[rev-vdW-DF2//r²SCAN+rVV10] SiMe3(OH) adsorbed on α-cristobalite SiO2(101) with 4.9 single silanols per nm², undissociated, 0.61 molecules/nm² (remark: the same calculation in r2SCAN+rVV10 missed its lab check): adsorption energy (negative if bound) = -0.88 eV